DFT results

When the surface reaction MoO2(CH3)F* + H* ⟶ MoO2F* + CH4* on the Mo(110) slab is calculated with harmonic transition-state theory on rev-vdW-DF2 (remark: this method missed its lab check on barriers; the saddle is only one stage's, and another may be higher; DFT didn't follow the whole path), the log10 of the forward rate constant in s⁻¹ (200 °C, per site at unit coverages) is 5.5, the log10 of the forward rate constant in s⁻¹ (300 °C, per site at unit coverages) is 7.0, the log10 of the forward rate constant in s⁻¹ (400 °C, per site at unit coverages) is 8.0 and the log10 of the backward rate constant in s⁻¹ (300 °C, per site at unit coverages) is 5.7. We ran harmonic transition-state theory on RPBE//rev-vdW-DF2 on *HCO → *CH + *O on Rh(111) predosed with oxygen to 7.9 atoms nm⁻² (1.01 nm² surface supercell) (remark: the layer rearranges into a higher form than its reference, and a lower one may exist; the search may have missed a lower arrangement of the layer) and found that its log10 of the forward rate constant in s⁻¹ (200 °C) is -8.9, its log10 of the forward rate constant in s⁻¹ (300 °C) is -5.2, its log10 of the forward rate constant in s⁻¹ (400 °C) is -2.5 and its log10 of the backward rate constant in s⁻¹ (300 °C, per site at unit coverages) is 2.8. When N2H4* → NH2NH* + H* on Ir(111) precovered with 7.8 NH/nm² (1.03 nm² surface supercell) is calculated with harmonic transition-state theory on r2SCAN+rVV10//rev-vdW-DF2 (remark: the same calculation in rev-vdW-DF2 missed its lab check on clean surfaces' barriers; the layer rearranges into a higher form than its reference, and a lower one may exist), the log10 of the forward rate constant in s⁻¹ (200 °C) is 4.5, the log10 of the forward rate constant in s⁻¹ (300 °C) is 5.9, the log10 of the forward rate constant in s⁻¹ (400 °C) is 7.0 and the log10 of the backward rate constant in s⁻¹ (300 °C, per site at unit coverages) is 4.3. When the loss of one H atom from adsorbed CH2C(CH)OH to the Ru(10-15) surface, leaving CH2C(CH)O* and H* is calculated with harmonic transition-state theory on r2SCAN+rVV10//rev-vdW-DF2 (remark: the same calculation in rev-vdW-DF2 missed its lab check on barriers), the log10 of the forward rate constant in s⁻¹ (200 °C) is 9.9, the log10 of the forward rate constant in s⁻¹ (300 °C) is 10.5, the log10 of the forward rate constant in s⁻¹ (400 °C) is 10.9 and the log10 of the backward rate constant in s⁻¹ (300 °C, per site at unit coverages) is 1.0.